PBEsol + Landauer transport predicts that S substituting for Al at the Σ3 (112)[1-10] symmetric tilt grain boundary in L12 Al3Sc (0.61 solute atoms per nm²) (remark: the same calculation in r2SCAN missed its lab check on pure metals' clean boundaries; may not be converged) has a ΔRA relative to the clean boundary of 0.040 fΩ m², a resistance-area product of 1.77 fΩ m², a R̄ of 50.0 % and an areal Landauer conductance of 0.2821 ×10¹⁵ S/m².
transition-state theory on RPBE//r²SCAN+rVV10 predicts that the etch step (*Si)GeF3 + HF(g) + H2O(g) → *SiH + GeF4(g) + H2O(g) (HF breaking the last Ge-Si back bond, with H2O as the proton's relay; once the site has reacted with 2 HF) on H-terminated Si0.5Ge0.5(100)-(2×1) with one H per dimer atom (at the Ge that starts bonded to F at 1.73, F at 1.75, F at 1.75 and Si at 2.39 Å, whose 2.39 Å bond breaks, 1.22 nm² cell) (remark: r2SCAN+rVV10 missed its lab check on barriers; a lower path may exist; one random arrangement of the alloy) has a log base 10 of the per-second reaction rate constant of the adsorbed species at 25 °C of -32.9 and a log base 10 of the per-second reaction rate constant of the adsorbed species at 250 °C of -14.2.
r²SCAN+rVV10 gives an F atom (bonded to Si; one of 2 alike) of intact adsorbed SiF2 on clean (010)-oriented NiSi surface (Pnma convention, b shorter than a and c) (coverage 0.89 per nm²) (remark: the thin slab distorts; the surface is metastable, as it has a lower form; at best metastable, as a reacted form is lower) a F–Si bond length of 1.60 angstrom and a height relative to the topmost heavy atom of the surface before adsorption of 2.7 angstrom.
r²SCAN+rVV10 gives the reaction Ga* + 3 F* + 2 HBr(g) → GaFBr2(g) + 2 HF(g) at the added Ga atom (originally bonded to 6 F) on GaF3(01-12) plus one GaF3 unit (2.01 nm² cell) (remark: this method missed its lab check on which materials etch) an overall reaction energy per removed atom of 1.91 eV.
optB88-vdW//rev-vdW-DF2 predicts that *MoOCl4 → *MoCl4 + *O on CH3*-precovered Mo(321), 7.2 CH3* nm⁻² (1.11 nm² cell) (remark: the same calculation in rev-vdW-DF2 missed its lab check on clean surfaces' barriers; the layer rearranges into a higher form than its reference, and a lower one may exist; the barrier may be too high, as the path starts above the reactants' lowest state; the search may have missed a lower arrangement of the layer) has a transition-state energy relative to the adsorbed reactant of 1.50 eV.
r²SCAN+rVV10 predicts that the band of the N-H stretch of NH bonded to three Ru (one mode per cell) at the reacting site after the step NH2* → NH* + H* (earlier: NH2 is adsorbed alone) on adsorbate-free Ru(0001) (1.0 nm² cell) (remark: such values missed their lab check in r2SCAN+rVV10; the product may have lower forms) has a vibrational frequency in the harmonic approximation of 3441 cm-1, a Morse-corrected vibrational frequency of 3272 cm-1 and a vibrational wavenumber in the harmonic approximation with hydrogen exchanged for deuterium of 2517 cm-1.
RPBE on r²SCAN geometries predicts that Li migration by the interstitial mechanism in V2AlC (space group P63/mmc) (remark: not checked against measurements; a structure wasn't relaxed in its final electronic state) has an E_m in the (001) plane of 0.63 eV, an upper bound on the migration barrier for three-dimensional diffusion of 3.97 eV and a highest saddle-point energy along the Li diffusion path relative to bulk Li of 3.23 eV.
DD-PBE0 on HSE06 geometries gives a substitutional In impurity at the Ga site neighboring the F interstitial in wurtzite GaN (space group P6_3mc) (charge 0, spin 1/2, about C1 symmetry, nucleus: Ga with 4 N at 1.91 to 1.94 Å, 1.91 Å from the atom with the most spin) (remark: this charge is never the stable one) a C_Q(⁶⁹Ga) of 14.5 MHz and an integrated spin magnetization in the atom's Voronoi volume of 0.001 electrons.
transition-state theory on r²SCAN+rVV10 predicts that the reaction SbH3(g) → SbH2* + H* (dissociative adsorption; SbH2 goes to the Ga atom and H to the Sb atom) at two bonded surface atoms (bare Ga and bare Sb) on GaSb(110) surface without adsorbates (1.58 nm² cell) (remark: this method missed its lab check on barriers) has a log₁₀ of the rate of crossing the barrier from the gas, per free site, in s⁻¹, at p = 1 Torr and T = 400 °C of 0.9, a log₁₀ of the rate of crossing the barrier from the gas, per free site, in s⁻¹, at p = 1 Torr and T = 550 °C of 1.2, a log₁₀ of the rate of crossing the barrier from the gas, per free site, in s⁻¹, at p = 1 Torr and T = 700 °C of 1.5, a log10[k(400 °C)/s⁻¹], starting from the adsorbed state of 7.0, a log10[k(550 °C)/s⁻¹], starting from the adsorbed state of 8.1 and a log10[k(700 °C)/s⁻¹], starting from the adsorbed state of 8.8.
r²SCAN+rVV10 predicts that layered hexagonal (held flat) AlN with Zn on 8.33% of the cation sites and Zr on 8.33% of the cation sites (clamped to the wurtzite phase's (0001) plane at +2% biaxial strain, one quasi-random Al40Zn4Zr4N48 cell) (remark: not checked against measurements) has an a lattice parameter of 3.228 angstrom and a lattice parameter c of 4.431 angstrom.
TASK predicts that a vacancy on the Si site near the interface of the HfO2/SiO2 layers on Si(001) (7.2 Å into the Si from interface 1, the upper (001) face of Si against SiO2, at a site bonded to 4 Si) (remark: one site in one model; a nearby site is lower; a lower state of another sort isn't counted; the same calculation in HSE06 missed its lab check) has an E(+1/0) − E_V, with E_V of Si of 0.02 eV.
HISS predicts that a substitutional N impurity at the O site in anatase TiO2 (net spin 1 μB at charge +4 and 2 μB at charge +3, in a metastable form at charge +4) (remark: it has rearranged away from the named sites; one charge is never the lowest (negative U); one vibration describes it poorly; such values missed their lab check) has a S (q = +4, from the q = +3 geometry) of 29, an effective vibrational energy ħΩ of the charge +4 state along the +4/+3 configuration coordinate of 93 meV and an effective vibrational energy ħΩ of the charge +3 state along the +4/+3 configuration coordinate of 38 meV.
PBEsol on HSE06 geometries gives a substitutional Ca impurity at the Al site in alpha-Al2O3 (charge +1, spin 1, about C1 symmetry, nucleus: O with 3 Al at 1.87 to 1.96 Å, 1 O at 2.13 Å and 1 Ca at 2.16 Å, 2.13 Å from the atom with the most spin) an a_iso(¹⁷O) of -21.1 MHz, a ¹⁷O dipolar hyperfine coupling T (A∥ = a_iso + 2T) of -30.9 MHz, a C_Q(¹⁷O) of -5.22 MHz and an integrated spin magnetization in the atom's Voronoi volume of 0.383 electrons.
HSE06 on r²SCAN geometries gives 3C-SiC (F-43m) with O on 6.25% of the Si sites (3.0×10²¹ cm⁻³) (periodic array of neutral dopants, at the undoped r2SCAN lattice, site symmetry mm2, no spin-orbit coupling) (remark: not checked against measurements) a CBM weight on O of 2.2 % and a spin splitting at the bottom of the conduction band (E_minority − E_majority) of -0.027 eV.
PBEsol on r²SCAN+rVV10 geometries gives a wurtzite-phase Al0.86Sc0.14N (0001) layer between two grounded Ti (0001) contacts (8 cation planes thick, ordered alloy with zigzag chains of the rarer cation, hcp Ti strained to fit the film, single domain) (remark: not checked against measurements; an interface reacted) an out-of-plane internal field E_int in the film (positive if parallel to the polarization) of 5.7 MV/cm.
PBEsol on r²SCAN geometries predicts that Au on Al's site in IrAl (space group Pm-3m) (remark: not checked against measurements; may not be converged with the cell's size) has a heat of solution of gold (references: bulk Au and bulk Al) of 2.78 eV.